Calculated properties

Within r²SCAN, a neutral copper vacancy (V_{Cu}) in Al2AsCu3P12Si5Zn (No. 82) is found to have a vacancy-induced change in total magnetic moment of 0.00 Bohr magnetons.
an Al7Co2Ga3Zr2(0 0 1) slab (No. 25) (no spin) was studied in r²SCAN, where its surface energy σ equals 1.4 J/m^2.